Formula, Space group, Case, Theory, Widening of HSE06's gap by G0W0 [eV]
InGa3Te8Cl12, R32, start: HSE06, derived from G0W0@HSE06, 0.86
Na2HgSiO4, Pc, -, derived from G0W0@HSE06, 1.44
KNa13LaTcSi4O20, I-4, start: HSE06, derived from G0W0@HSE06, 2.28
Ag2RuCO2F6, P-1, start: HSE06, derived from spin-polarised G0W0@HSE06, 1.97
Na4CdOF4, P42/m, -, derived from G0W0@HSE06, 1.57
CsRbO, R-3m, -, derived from G0W0@HSE06, 0.75
Cs9TaAs8I6, P4, start: HSE06, derived from G0W0@HSE06, 0.86
Na15Sn4IO18F2, P2, start: HSE06, derived from G0W0@HSE06, 1.59
AgOF, P-1, -, derived from spin-polarised G0W0@HSE06, 1.20
K2ZnH2O, Cmcm, -, derived from G0W0@HSE06, 1.37